DFT results

Formula, Symmetry, System, Functional, Remark, Result
oxidative addition reaction W(CO)5 + H2O → WH(OH)(CO)5 in the gas phase, -, -, transition-state theory with Eckart tunneling on ωB97M-V//ωB97X-D3(BJ), this method missed its lab check on rates; may be far slower at low pressure, log10 of the reaction efficiency k/k_coll at 100 °C in the high-pressure limit -14.2; log10 of the reaction efficiency k/k_coll at 200 °C in the high-pressure limit -12.0; log10 of the reaction efficiency k/k_coll at 300 °C in the high-pressure limit -10.5; log10 of the reaction efficiency k/k_coll at 400 °C in the high-pressure limit -9.4
cubic Mo, "Im-3m, #229", "cobalt impurity atom on the (110) facet, stepped (5 4 -1) surface without reconstruction, 11.5 Å terraces, step edges parallel to [1-11] and decorated with Co adatoms 8.1 Å apart", DFT-PBEsol, -, local magnetic moment on Co 0.7 μB
[Hf(C10H12N2O8)(H2O)2]⁰(aq), -, "dodecahedral, singlet, ligand bound by 2 amine N and 4 carboxyl O; ligand, in any protonation state: ethylenediaminetetraacetate", B3LYP-D4/C-PCM with no outer waters, -, O-H bond distance (most positive H) 0.972 Å; zero-point vibrational energy (ZPVE) 758.1 kJ/mol; coordination number of hafnium 8
tetragonal BaTiO3, -, Co_Ti center, DD-RSH-CAM, the perfect host is probably unstable at 0 K; a further charge may be stable; this method missed its lab check, lowest stable defect charge state -3 e
adsorbate-free Cu(111), -, "F atom (bonded to Ge, and to Cu of the surface; F-Ge 1.97 Å, F-surface Cu 2.01 Å; one of 2 alike) of intact adsorbed GeF4, coverage 1.14 × 10¹⁴ cm⁻²", r2SCAN ΔSCF on r2SCAN+rVV10 geometries, "not checked against measurements; at best metastable, as a reacted form is lower", "F 1s core-level shift (CLS) from F bound to Ge in gas-phase GeF4 after conversion to the vacuum scale by adding the adsorbate-free surface's work function -6.03 eV; F 1s BE shift, initial-state part (adsorbate-free surface WF added, reference: F bonded to Ge in gas-phase GeF4) -2.33 eV; F 1s core-level shift minus its initial-state part, both relative to F bonded to Ge in gas-phase GeF4 and with the adsorbate-free surface work function added -3.70 eV"
gas-phase oxidative addition CuCp + Si2H6 → Cu(SiH3)2Cp, -, -, PW6B95-D3(BJ)//ωB97X-D3(BJ), the same calculation in ωB97M-V missed its lab check on activation energies, 298 K activation enthalpy for the singlet channel measured from the separated-reactant asymptote -91.8 kJ/mol
the third intermediate in the aqueous cleavage of the Ge-O bond of Ge(OH)F2-OGe(OH)3 (a cluster model of GeO2) by HF with H3O⁺, -, "3 further explicit waters, etchant at 1 mol/L, its parts already together, associative path; at this point: adduct", B3LYP-D4/C-PCM, -, d(Ge–O) for the bond to the leaving group 1.948 Å
neutral THF loss from gaseous SnCl4(thf) upon electron attachment to give SnCl4⁻, -, thf: tetrahydrofuran, r2SCAN-D4//ωB97X-D3(BJ), not checked against measurements, thermochemical threshold at 0 K -2.03 eV
β-Si3N4(0001) with 6.0 OH/nm² and 6.0 NH/nm², -, "tetrakis(tert-butoxo)hafnium adsorbed, slab cell with a surface area of 1.50 nm²", r2SCAN+rVV10, the slab has a lower form, shortest distance from the molecule's O to the surface's H 1.71 Å; maximum Hf-O bond elongation upon adsorption 4 %; net QTAIM (Bader) charge of the adsorbed species 0.09 e
Ti3SiC2 MAX phase, -, -, DFT-r2SCAN, not checked against measurements, Fermi surface area (both spin channels included) 20.4 Å⁻²; mean Fermi velocity vF 5.65 ×10⁵ m/s; Fermi-level DOS per atom 0.361 states/(eV atom)
"dissociation of [Ba(HO2)(H2O)8]⁺ into [Ba(HO2)(OH)(H2O)5], 2 H2O and H⁺ in aqueous solution", -, "ligand, in any protonation state: peroxide", PBE0-D3(BJ)/SMD//B3LYP-D4 with 12 explicit outer waters, the same calculation in ωB97M-V/SMD missed its lab check; the method's mean absolute error on like measurements is 2.2 log units, acid dissociation constant (pKa) at 25 °C 16.1
cubic Ir, "Fm-3m, #225", "vacancy-mediated jump of one Ru solute atom into an adjacent vacant Ir site, migration path of 2.72 Å, initial-to-final site vector (0, 0.5, 0.5) in crystal coordinates", RPBE + a wind-force scattering model, the same calculation in r2SCAN missed its lab check; not relaxed in its magnetic state; its sign is often wrong in transition metals, "wind effective valence times resistivity, K, with the current parallel to the atomic jump (negative sign for a wind force along the electron flow) 46 μΩ-cm"
"As dangling-bond defect (two As–Ga back bonds, one As–Al) in the interfacial region of Al2O3 on As-terminated GaAs(001)", -, "1.0 Å into the GaAs from interface 2, the lower As-terminated (001) face of GaAs against Al2O3, total charge 0, reaction: As• + H2 → As-H + H", HISS + transition-state theory with a kT/h prefactor, "one path at one site in one model; the released atom ends up bonded, not free; not checked against measurements", log10 of the ZPE-corrected forward rate constant in s⁻¹ at 125 °C 5.2; log10 of the ZPE-corrected forward rate constant in s⁻¹ at 400 °C 8.6
amorphous In-Zn-O with In:Zn = 1:3, -, "O atom (bonded to 1 In and 3 Zn; 3.11 Å from the defect) at interstitial H (charge -1; as a hydroxyl; nearest metals In at 2.4 Å, Zn at 2.5 Å, Zn at 2.6 Å, Zn at 2.8 Å and Zn at 2.9 Å)", LAK on r2SCAN geometries, "such values missed their lab check; a learned potential made the glass; it may ionize in a larger cell; metals trap two of the electrons, and in HSE06 such forms are almost never as stable as charge +1; includes a lasting rearrangement of the glass", ¹⁷O quadrupole coupling constant (C_Q) -1.62 MHz
"aqueous conversion of [Fe(NO3)(H2O)5]⁺ (octahedral, quintet, ligand bound by 1 O) to [Fe(NO3)(H2O)4]⁺ (octahedral, quintet, ligand bound by 2 O)", -, "balanced by liquid water; ligand, in any protonation state: nitrate", r2SCAN-D4/SMD//B3LYP-D4 with no outer waters, not checked against measurements, standard Gibbs free energy change at 25 °C 8.4 kJ/mol
SiI2/t-WSi2(112) (Si-terminated), -, -, RPBE//rev-vdW-DF2, "the same calculation in rev-vdW-DF2 missed its lab check; a pose with a barely broken bond is lower; some starts fell apart, so it may be short-lived", "adsorption energy ΔE_ads (exothermic negative) -1.52 eV; energy of formation from HI(g), SiH4(g) and H2(g) -1.55 eV"
"BuOH adsorbed on hydroxylated monoclinic HfO2(-111), with 2.3 terminal OH and 2.3 bridging OH per nm²", -, "not dissociated, surface concentration 0.76E14 cm-2", ωB97M-V//r2SCAN+rVV10, not checked against measurements, adsorbate binding energy Eb (more negative = stronger binding) -1.66 eV
InAs, F-43m, "Sn on As's site at the intrinsic stacking fault on (111), charge -1", r2SCAN (VASP), not checked against measurements; uncertain by about 0.005 eV from the potential step across the fault, "dopant segregation energy at the site closest to the fault plane, taken from the side of the polar fault with the lower dopant energy, negative values meaning segregation is favored 0.018 eV; minimum segregation energy over sites near the planar fault, for the side of the polar fault on which the defect has the lower energy, negative if bound to the fault 0.007 eV"
amorphous Al2O3 film surface with an areal OH density of 7.2/nm², -, "reaction InMe3 → InMe2* + Me* (InMe3 = trimethylindium), 1.11 nm² supercell, gas pressure 10 Pa", transition-state theory on rev-vdW-DF2//r2SCAN+rVV10, this method missed its lab check on sticking probabilities; includes a surface proton's move; one patch of a glass that a learned potential made; the slab has a lower form; with estimated vibrations, decadic logarithm of the rate coefficient in s⁻¹ for reaction out of the adsorbed state at 250 °C 9.1
"amorphous multicomponent oxide with In, Ga and Zn cations in a mole ratio of 5:1:3", -, "O atom (bonded to 3 In at 2.05 to 2.19 Å), undefected host, quenched structure no. 3", HSE06 on r2SCAN geometries, such values missed their lab check; a learned potential made the glass, ¹⁷O quadrupole coupling constant (C_Q) 6.43 MHz
free pair of neutral magnesium and rhenium atoms, -, "zero of energy at infinitely separated atoms, lowest electronic state obtained", scalar-relativistic Hartree-Fock, "not checked against measurements; lacks spin-orbit coupling, which matters here", E_int at R = 2.6 Å 0.948 eV
wurtzite GaN, -, "F_i-F_i associate, charge state -2", DFT-r2SCAN, -, "q_Bader(Ga) for one atom 1.5 Å from the defect center 1.76 e; q_Bader(Ga) for one atom 2.1 Å from the defect center 1.66 e; q_Bader(N) for one atom 2.1 Å from the defect center -1.58 e; q_Bader(N) for one atom 2.2 Å from the defect center -1.61 e; avg. Bader charge (2 Ga sites, 2.7 Å from defect center) 1.67 e; avg. Bader charge (4 N sites, 2.9 Å from defect center) -1.60 e"
"amorphous multicomponent oxide with In, Ga and Zn cations in a mole ratio of 4:1:1", -, "O vacancy (charge +1; the missing O was bonded to 4 In; nearest metals In at 2.2 Å, In at 2.2 Å, In at 2.3 Å, In at 2.7 Å and In at 3.8 Å)", DFT-r2SCAN, not checked against measurements; a learned potential made the glass; it may ionize in a larger cell; this form is never the stable one in HSE06, "rms width of the whole ESR spectrum from In, Ga and H hyperfine coupling 187.9 mT; standard deviation of the full EPR spectrum due to In, Ga and H hyperfine splittings excluding the largest-contributing nucleus 95.2 mT; participation ratio (PR) of the spin density as a fraction of a roughly 170-atom cell 0.120"
insertion channel of the gas-phase SiH2 + MoOCl3 reaction leading to MoO(SiH2Cl)Cl2, -, -, transition-state theory with Eckart tunneling on ωB97M-V//ωB97X-D3(BJ), "this method missed its lab check on rates; in ωB97M-V at 300 °C it's limited by collisions, so only an upper bound; overstated, as the saddle lies below the reactants; may be far slower at low pressure", base-10 logarithm of the limiting high-pressure rate constant k∞ in cm³ molecule⁻¹ s⁻¹ at 100 °C -9.4; base-10 logarithm of the limiting high-pressure rate constant k∞ in cm³ molecule⁻¹ s⁻¹ at 200 °C -9.3; base-10 logarithm of the limiting high-pressure rate constant k∞ in cm³ molecule⁻¹ s⁻¹ at 300 °C -9.3; base-10 logarithm of the limiting high-pressure rate constant k∞ in cm³ molecule⁻¹ s⁻¹ at 400 °C -9.2